Computed values

At the DFT (r2SCAN) level, ZnPt4Sc3 [P4/mmm] shows a worst-axis ρ0λ of 49.0 ×10⁻¹⁶ Ω m². At the DFT (r2SCAN) level, AuMo4Nb5 [P4/mmm] shows a worst-axis ρ0λ of 15.1 ×10⁻¹⁶ Ω m². At the r2SCAN+rVV10 level, La6MnBi2 [P-62m] shows a worst-axis ρ0λ of 62.3 ×10⁻¹⁶ Ω m² and a transport spin polarization of 58 %. At the DFT (r2SCAN) level, TiIrAu [C2/m] shows a worst-axis ρ0λ of 19.6 ×10⁻¹⁶ Ω m². At the DFT (r2SCAN) level, CoHoGe [Pnma] shows a worst-axis ρ0λ of 29.8 ×10⁻¹⁶ Ω m². At the DFT (r2SCAN) level, Sn6AgBa2 [P-3m1] shows a worst-axis ρ0λ of 46.5 ×10⁻¹⁶ Ω m². According to DFT (r2SCAN), Cr2Dy2C3 [C2/m] has a worst-axis ρ0λ of 52.1 ×10⁻¹⁶ Ω m². According to r2SCAN+rVV10, BaGeP [P21/m] has a worst-axis ρ0λ of 61.3 ×10⁻¹⁶ Ω m². At the DFT (r2SCAN) level, GaPt4La [Cmmm] shows a worst-axis ρ0λ of 20.0 ×10⁻¹⁶ Ω m². At the DFT (r2SCAN) level, Mg2SrGeSi [I4mm] shows a worst-axis ρ0λ of 43.4 ×10⁻¹⁶ Ω m². At the DFT (r2SCAN) level, Ta2V3Rh [P63/mmc] shows a worst-axis ρ0λ of 21.8 ×10⁻¹⁶ Ω m². According to DFT (r2SCAN), Y2Ru2Al [Immm] has a worst-axis ρ0λ of 21.7 ×10⁻¹⁶ Ω m². According to DFT (r2SCAN), Pd2LaCa4 [P21/m] has a worst-axis ρ0λ of 32.1 ×10⁻¹⁶ Ω m². According to DFT (r2SCAN), PdRu2Zr3 [P4/mmm] has a worst-axis ρ0λ of 12.0 ×10⁻¹⁶ Ω m². According to DFT (r2SCAN), Ca6Mg5Al [Immm] has a worst-axis ρ0λ of 16.1 ×10⁻¹⁶ Ω m². According to DFT (r2SCAN), SnHfMg14 [Amm2] has a worst-axis ρ0λ of 20.9 ×10⁻¹⁶ Ω m².